Crystal & Functional & Relative energy (starting structure = 0) [eV] \\
\hline
Si: silicon with 1 B and 2 Zn added, and 1 Si removed, in charge state +1, structure 293b6c & PBEsol & -2.54 \\
HfO2: monoclinic HfO2 with 2 Al added, and 2 Hf and 1 O removed, structure 608c8e & r²SCAN & -0.63 \\